MnPtSb in P4_2/mmc by MACE-MPA-0 (machine-learned potential) → enthalpy of formation -0.27 eV per atom
La2YAl3O9 in P-3m1 by r2SCAN+rVV10 (remark: doubtful: it includes the strain energy of another functional's geometry) → enthalpy of formation -3.72 eV per atom
Ga2NP in P3m1 by GGA-PBE → enthalpy of formation -0.18 eV per atom
Sr3MgHF7 in Amm2 by SevenNet-0 (machine-learned potential) → enthalpy of formation -3.29 eV per atom
Ca2LaTaO6 in Pmm2 by LAK (remark: doubtful: it includes the strain energy of another functional's geometry) → enthalpy of formation -3.24 eV per atom
Ca2Ta2O7 in Fd-3m by GGA-PBE → enthalpy of formation -3.06 eV per atom
ZrSiO4 in Fmmm by SevenNet-0 (machine-learned potential) → enthalpy of formation -2.93 eV per atom [experiment: ZrSiO4 (zircon, I41/amd): formation enthalpy -2023.8 kJ/mol, or -3.4959 eV/atom (298 K)]
Pb3ZrTi2O9 in Pm by r²SCAN → enthalpy of formation -2.63 eV per atom